Calculated properties

KTiHf<sub>2</sub>O<sub>6</sub> (Amm2) by PBEsol => largest spin moment on one atom 0.870 μB
Ba<sub>2</sub>MnGe<sub>3</sub> (Fddd) by PBE => largest spin moment on one atom 3.610 μB
ScLaBiFeO6 (R3) by r²SCAN+rVV10 => largest spin moment on one atom 4.084 μB
LiCo<sub>3</sub>O<sub>6</sub> (C2/m), +2% biaxial strain in the (001) plane, other dimensions held by PBEsol => largest spin moment on one atom 0.548 μB, energy relative to the unstrained cell 9.459 meV/atom, mean in-plane stress, positive in tension 7.934 GPa
manganese gallate (Fd-3m), +3% uniaxial strain along [110] by LAK => largest spin moment on one atom 4.457 μB [experimental value: unstrained MnGa2O4 (cubic, Fd-3m): ordered moment = 3.6 μB (for Mn, 4.2 K)]
EuIr<sub>2</sub>Pb<sub>2</sub> (P4/nmm) by PBE+U => largest spin moment on one atom 6.740 μB
Cs4Rb2Cr2O7 (P21/c) by r2SCAN => largest spin moment on one atom 1.800 μB
MnHI (P6<sub>3</sub>/mmc) by MS2 => largest spin moment on one atom 4.469 μB